With LDA, we obtain for wurtzite GaN with B on 16.7% of the cation sites (stress-free, one quasi-random Ga40B8N48 cell) (remark: the same calculation in r2SCAN+rVV10 missed its lab check) an ion-clamped dielectric constant perpendicular to c of 5.60 and a high-frequency dielectric constant parallel to the c axis of 5.82.
With PBEsol, we obtain for (Y, Nb) co-doped BaTiO3 perovskite (1 Y and 1 Nb on Ti sites per 8 f.u.) (lowest arrangement found, stress-free, space group Cm, pseudocubic axes a ≤ b ≤ c) (remark: not checked against measurements; the cell is polar, so this may be a frozen ferroelectric's response; includes local shifts around the defects) an ionic polarization P_ion (nominal charges) of 25.8 μC cm⁻².
With r²SCAN, we obtain for fcc Ir Σ11 (113)[1-10] symmetric tilt grain boundary containing N solute (one solute atom per 0.86 nm²) (remark: not checked against measurements) a solute segregation energy at the fracture surface, lowest-energy site of both surfaces, relative to an interstitial site in bulk Ir (negative means attraction to the surface) of -3.38 eV.
With ωB97M-V/SMD//B3LYP-D4, we obtain for the aqueous cleavage of the B-O bond of B(OH)2-OB(OH)2 (a cluster model of B2O3) by OH⁻ (3 further explicit waters, etchant at 1 mol/L, associative path) (remark: this method missed its lab check) a reactant complex (RC) electronic energy relative to infinitely separated reactants of -82.3 kJ mol⁻¹, an electronic energy ΔE of transition state 1 (hydrogen transfer and B–O bond formation) referenced to the free reactants of -43.2 kJ mol⁻¹, an electronic energy of INT (adduct) relative to infinitely separated reactants of -104.6 kJ mol⁻¹, an electronic energy of the second transition state (B–O bond breaking) with respect to the isolated reactants of -55.8 kJ mol⁻¹ and an electronic energy of the product complex relative to the isolated reactants of -88.3 kJ mol⁻¹.
Calculations on CsCl-type LiHg (Pm-3m) (r2SCAN structure) with r2SCAN+SOC + Boltzmann transport with a constant mean free path (remark: the same calculation in r2SCAN missed its lab check) yield an initial slope dρ_H/dB of the ordinary Hall resistivity at 295 K (negative if electron-like) of -0.456 ×10⁻¹⁰ m³/C.
Calculations on the band of the Ge-H stretch of GeH bonded to three Si (one mode per cell) at the reacting site after the step SiH3CH3(g) → SiH2CH3* + H* (at neighbouring atoms of two dimers in one row (bare Ge and bare Ge)) on clean Si(001)-2×1 (2.4 nm² cell) with PBEsol (remark: the product may have lower forms) yield an average length of the stretching bonds of 1.552 Å.
With PBE0-D3(BJ)//ωB97X-D3(BJ), we obtain for the gas-phase ion-pair formation e⁻ + Ru(allyl)(CO)3 → Ru(allyl)(CO)2⁻ + CO⁺ + e⁻ (remark: not checked against measurements) a minimum energy thermochemically required for the reaction at 0 K of 13.54 eV.
Calculations on an O atom (bonded to 1 In, 1 Ga and 1 Zn; to 1 In, 1 Ga and 2 Zn without the defect; 2.56 Å from the defect) at an O vacancy (charge 0; the missing O was bonded to 1 In, 1 Ga and 1 Zn; nearest metals In at 1.6 Å, Ga at 1.7 Å, Zn at 1.8 Å, In at 3.7 Å and Zn at 4.0 Å) in a-InGaZnO4 at a low density of 4.75 g/cm³ with r²SCAN (remark: not checked against measurements; a learned potential made the glass; with the core hole its sign may differ) yield an initial-state ΔBE(O 1s) vs. the O mean in the defect-free film of -0.44 eV and an initial-state contribution to the O 1s binding energy shift, referenced to the same atom with no defect present of -0.12 eV.